Calculated properties

gas-phase reaction GaH2(SiH3) → GaH(SiH3) + H by a collision-limit estimate on ωB97M-V//PBE0-D3(BJ) (remark: not checked against measurements) → log10 of an upper bound on the high-pressure rate constant in s⁻¹ at 200 °C -19.7, log10 of an upper bound on the high-pressure rate constant in s⁻¹ at 300 °C -13.4, log10 of an upper bound on the high-pressure rate constant in s⁻¹ at 400 °C -9.0
one Au atom on ideal, vacancy-free freestanding monolayer graphene by r²SCAN+rVV10 (remark: this method missed its lab check) → −ΔE_ads at the most stable site, relative to the free atom 0.50 eV, transition-state energy relative to the isolated atom, for passage through the sheet 10.03 eV, energy of the Au atom at its global minimum site, bulk Au as reference 3.31 eV, saddle-point energy for Au permeation through the sheet, relative to bulk Au 13.84 eV
electron-attachment-induced cleavage of vapor-phase SiH2BrI into neutral SiH2I and the atomic bromine anion by CCSD(T)//ωB97X-D3(BJ) (remark: not checked against measurements) → minimum energy thermochemically required for the reaction at 0 K 0.56 eV
amorphous oxide of In and Ga in the atomic ratio 1:1, In atom (bonded to 6 O; 2.57 Å from the defect) at interstitial H (charge +1; as a hydroxyl; nearest metals In at 2.6 Å, Ga at 2.8 Å, In at 2.8 Å, Ga at 3.0 Å and Ga at 3.0 Å) by LAK on r²SCAN geometries (remark: such values missed their lab check, which had only other elements; a learned potential made the glass) → ¹¹⁵In nuclear quadrupole coupling constant (C_Q) -337 MHz